Simulation summary

r2SCAN predicts that Mn3Ni [P63/mmc] has a net magnetic moment of 0.89 μB/atom.